cubic cadmium fluoride, (111) face, 15.6 Å thick film by HSE06@PBE → electron affinity (EA) 4.7 eV [experimental value: CdF2 (fluorite, Fm-3m): electron affinity = 4 eV (single crystal, photoemission yield)]
AlGaO3, (0001)-oriented film, ~9 Å thick, outermost Ga replaced by Y by DFT (PBE) → electron affinity (EA) 1.1 eV
ordered Ga0.5Al0.5P (No. 26), (010) face, 6.7 Å thick film by DFT (r2SCAN) → electron affinity (EA) 4.0 eV
rock-salt yttrium nitride, (001) face, 9.7 Å thick film by DFT (PBEsol) → electron affinity (EA) 3.1 eV
PtSnSe4 (No. 11), two-dimensional structure, number of layers: 2 by HSE06@PBE → electron affinity (EA) 4.5 eV
indium(I) chloride (No. 63), (001) face, 15.8 Å thick film by HSE06@PBE → electron affinity (EA) 3.2 eV
MgGeP2 (I-42d), (110) surface, 6.2 Å film by DFT (PBEsol) → electron affinity (EA) 4.6 eV
brannerite-type thorium titanate, (010) face, 7.6 Å thick film by DFT (r2SCAN) → electron affinity (EA) 3.1 eV
silica (No. 20), (110) face, 8.8 Å thick film by SCAN → electron affinity (EA) 4.0 eV [experimental value: SiO2 (phase not stated): electron affinity = 0.9 eV]
lithium hexafluoroaurate (No. 148), (10-10) face, 5.8 Å thick film by DFT (PBEsol) → electron affinity (EA) 7.6 eV
BiSnSbTe4 (No. 160), two-dimensional structure, number of layers: 2 by rev-vdW-DF2 (remark: doubtful) → electron affinity (EA) 4.6 eV
SnSi2Ge3 (No. 156), (11-20) face, H-passivated thin film, t = 8.2 Å by DFT-LDA → electron affinity (EA) 3.4 eV